Calculated properties

With DFT (LDA), we obtain for Y2CoGa8 in P4/mmm a DOS near EF (about ±0.4 eV) of 0.331 states/eV per atom. Calculations on orthorhombic AlScGa2P4 in I212121 with SCAN (remark: doubtful: it includes the strain energy of another functional's geometry) yield a heat of formation of -0.7 eV/atom. With WC, we obtain for Ga substituting for Sn (site 2 of 4) in Sn5GeSi10 in P2 (1 in 10) (remark: doubtful: it includes the strain energy of another functional's geometry) a ΔE_sub of 0.0 eV. When InAs (F-43m) is measured, the surface energy is 0.43 J/m² (single crystal, (110) face, indentation). Calculations on the (10-10) surface of wurtzite InAs (film thickness 14.9 Å) with PET-OMAD-S+D3(BJ) (machine-learned potential) yield a surface energy per unit area of 0.7 J/m^2. Calculations on S at the P position in cubic Zn3AgTiP4 in P-43m (on 1 of 16 sublattice sites) with DFT-r2SCAN (remark: doubtful) yield a DOS near EF (about ±0.4 eV) of 0.306 states/eV per atom. With DFT-PBE, we obtain for a neutral interstitial N atom in orthorhombic Ti3TaSi4 in Pmmm (supercell of 32 atoms) a DOS near EF (about ±0.4 eV) of 0.582 states/eV per atom. With DFT-PBEsol, we obtain for Ga substituting for Si (6-fold site) in Ge3Si3N8 in R-3m (1 in 6) a ΔE_sub of 3.5 eV. With DFT-PBEsol, we obtain for Si at the P position (site 3 of 3) in rhombohedral Al4In3P3As4 in R3m (on 1 of 12 sublattice sites) a length of lattice vector a of 4.078 angstrom, a c-axis length of 69.93 angstrom, a ⟨d⟩ from the doped site to its 4 NNs of 2.502 angstrom and a change in cell volume per atom of 0.241 %.